Simulation summary

formula & symmetry & method & net spin moment [μB per atom] \\
\hline
Sc2CuAl & Amm2 & r²SCAN & 0.14 \\